Task: estimate the PBEsol result for Sc3AlO6 in Cm.
Answer: calculated smallest direct gap 3.788 eV

Task: estimate the r²SCAN result for tetragonal TiZrSr₂O₆ in P4mm.
Answer: calculated smallest direct gap 2.875 eV

Q: What does B3LYP give for zinc-blende CdTe in F4̄3m (+2% biaxial strain in the (111) plane)?
A: The calculated smallest direct gap is 1.470 eV.
Experiment gives unstrained CdTe (F-43m) a band gap of 1.56 eV (bulk).

Task: estimate the PBE0@PBE result for tetragonal ZrHfSrBaO₆ in P4/nmm (+1.5% shear strain between [001] and [110]).
Answer: calculated smallest direct gap 5.924 eV